First-principles data

Q: What does phonons alone in PBEsol, at 300 K give for tetragonal ThBiPo [I4/mmm]?
A: The 300 K mean free path of conduction electrons is 8.1 nm.

Task: estimate the phonons alone in PBEsol, at 300 K result for tetragonal ThPa3Co4Sn4 [I-42m].
Answer: 300 K mean free path of conduction electrons 1.7 nm

Q: What does phonons alone in r2SCAN, at 300 K give for tetragonal MoGeSi [P4/nmm]?
A: The 300 K mean free path of conduction electrons is 31.1 nm.

Task: estimate the phonons alone in PBEsol, at 300 K result for hexagonal NaZn4Al [P-6m2].
Answer: 300 K mean free path of conduction electrons 7.9 nm

Task: estimate the phonons alone in PBEsol, at 300 K result for tetragonal Th2Hg [I4/mcm].
Answer: 300 K mean free path of conduction electrons 3.9 nm

Q: What does phonons alone in PBEsol, at 300 K give for tetragonal ScSn [I4_1/amd]?
A: The 300 K mean free path of conduction electrons is 13.7 nm.

Task: estimate the phonons alone in PBEsol, at 300 K result for rhombohedral CuSe2 [R-3m].
Answer: 300 K mean free path of conduction electrons 5.6 nm

Q: What does phonons alone in PBEsol, at 300 K give for Li2NiSi [F-43m]?
A: The 300 K mean free path of conduction electrons is 10.6 nm.

Task: estimate the phonons alone in PBEsol, at 300 K result for tetragonal ScAlGe [I4/mmm].
Answer: 300 K mean free path of conduction electrons 7.1 nm

Q: What does phonons alone in r2SCAN, at 300 K give for cubic Laves phase ZrMo2?
A: The 300 K mean free path of conduction electrons is 10.0 nm.

Task: estimate the phonons alone in PBEsol, at 300 K result for rhombohedral Ni3In2S2 [R-3m].
Answer: 300 K mean free path of conduction electrons 6.9 nm

Q: What does phonons alone in PBEsol, at 300 K give for β1-NiZn?
A: The 300 K mean free path of conduction electrons is 27.9 nm.

Q: What does phonons alone in r2SCAN, at 300 K give for tetragonal Th2Pd [I4/mcm]?
A: The 300 K mean free path of conduction electrons is 3.2 nm.

Task: estimate the phonons alone in PBEsol, at 300 K result for Ca2YPbH4 [P4/mmm].
Answer: 300 K mean free path of conduction electrons 10.1 nm

Q: What does phonons alone in PBEsol, at 300 K give for tetragonal AcRhC [P4_2/mmc]?
A: The 300 K mean free path of conduction electrons is 9.7 nm.

Task: estimate the phonons alone in PBEsol, at 300 K result for tetragonal PdAg2Cd [P4/mmm].
Answer: 300 K mean free path of conduction electrons 38.5 nm